First-principles data

Task: estimate the HSE06 result for MgCdHg2Se4 in Pmm2.
Answer: mean atomic volume 28.6 Å^3/atom

Task: estimate the PET-MAD-S 1.6 (machine-learned potential) result for CsGeH in P2<sub>1</sub>/m.
Answer: VRH shear modulus G 8.69 GPa, VRH-averaged elastic modulus E 21.39 GPa, ν (Hill average) 0.231, aggregate compressional wave velocity V<sub>P</sub> 2.469 km s⁻¹, polycrystalline shear wave velocity 1.461 km s⁻¹ and θ<sub>D</sub> from the mean sound velocity 158.5 K

Task: estimate the r2SCAN+D3(BJ) result for ZrTiTe4 in P2/m (+2% uniaxial strain along [001], other dimensions held).
Answer: electronic density of states near the Fermi level (within about 0.2 eV) 0.306 states/eV per atom, E<sub>strain</sub> 2.877 meV per atom and σ (uniaxial, tension positive) 1.648 GPa

Task: estimate the MACE-MPA-0 (machine-learned potential) result for ScNb<sub>4</sub> in C2/m (remark: without LO-TO splitting).
Answer: ω<sub>max</sub>(Γ) 173 1/cm

Task: estimate the r2SCAN result for La2Y3LuO9 in P3m1 (-3.6% uniaxial strain along [0001], other dimensions held).
Answer: avg. NN distance r<sub>NN</sub> 2.299 Å, minimum first-shell coordination distance d<sub>min</sub> of O 2.181 Å and d<sub>max</sub> from O to its first coordination shell 3.113 Å

Q: What does DSH give for Pb2AlNbO6 in Fm-3m?
A: The calculated direct band gap is 4.843 eV.

Q: What does PET-OMAD-S (machine-learned potential) give for VCrB2 in Amm2 (+1.5% biaxial strain in the (001) plane)?
A: The E<sub>strain</sub> is 7.006 meV per atom and the avg. in-plane stress (+ = tension) is 8.534 GPa.

Q: What does r2SCAN give for Ta<sub>6</sub>CN<sub>5</sub> in Amm2?
A: The mean atomic volume is 11.5 Å^3/atom.

Task: estimate the r2SCAN result for FeInF6 in R-3m (remark: not the ground state; without LO-TO splitting).
Answer: ω<sub>max</sub>(Γ) 598 1/cm

Task: estimate the MACE-MPA-0 (machine-learned potential) result for Cu<sub>2</sub>SiTe<sub>4</sub> in I-42m.
Answer: softest optical mode frequency at q = 0 (negative if unstable) 50.86 1/cm

Task: estimate the PET-OMat-S (machine-learned potential) result for Cs<sub>4</sub>Li<sub>3</sub>AgTi<sub>2</sub>Te<sub>8</sub> in C2 (-1% biaxial strain in the (001) plane).
Answer: mean atomic volume 37.4 Å^3/atom

Task: estimate the rSCAN result for ZrNi<sub>2</sub>As<sub>2</sub> in I4/mmm.
Answer: electronic density of states near the Fermi level (within about 0.2 eV) 0.499 states/eV per atom

Q: What does vdW-DF2 give for Cu<sub>2</sub>CdSnSeTe<sub>3</sub> in P1 (remark: doubtful: it includes the strain energy of another functional's geometry)?
A: The ΔE vs. Cm order is 1.497 meV per atom.

Task: estimate the PET-OMat-S (machine-learned potential) result for NaGeP in R3m (remark: without LO-TO splitting).
Answer: ω<sub>max</sub>(Γ) 362 1/cm

Q: What does r2SCAN+D3(BJ) give for anti-CdCl2-type Cs2O in R-3m (+3% biaxial strain in the (0001) plane, other dimensions held)?
A: The calculated bandgap is 1.26 eV.
As measured, unstrained Cs2O (R-3m) has a band gap of 2.0 eV.

Task: estimate the HSE12 result for Ta2Nb2Ru5 in Immm.
Answer: calculated bandgap 0.00 eV